First-principles data

Within r2SCAN+rVV10, CuCr₂Se₃Cl in R3̄m is found to have a maximum on-site magnetic moment of 2.91 μB, a magnetisation μ0M of 0.50 T and an energy by which FM order is favored over the best competing order of 12 meV per magnetic atom. As measured, CuCr2Se3Cl (spinel, Fd-3m) has a saturation moment per atom of 0.629 μB.

HeCoF₃ in P4/mbm was studied in r2SCAN+U, where its heat of formation equals -1.68 eV/atom.

CsInSnTe4 in I-4 was studied in r2SCAN+rVV10, where its volume equals 41.0 Å3/atom.

gallium chromium oxide (GaCrO₃) in P2₁/m was studied in r2SCAN+U, where its volume equals 11.1 Å3/atom.

thallium aluminum sulfide (TlAlS₂) in I4/mcm was studied in hybrid DFT (HSE06), where its calculated energy gap equals 1.23 eV.

tetragonal Cu₃AsS₄ was studied in DFT (r2SCAN), where its total magnetic moment per atom equals 0.00 μB per atom.

Within DFT (PBE), magnesium manganese carbide (MgMn₃C) in Pm3̄m is found to have a total magnetic moment per atom of 1.39 μB per atom.

Ba4Fe2Te4Br5 in I4/m was studied in r2SCAN+rVV10, where its volume equals 34.6 Å3/atom.